DFT results

formula & symmetry & functional & remark & total energy with respect to the Pmm2 configuration with 25% unlike-atom pairs [meV/atom] \\
\hline
ordered NbSe$_{0.5}$S$_{0.5}$ & Fmm2 & DFT-LDA & doubtful: it includes the strain energy of another functional's geometry & 12.73 \\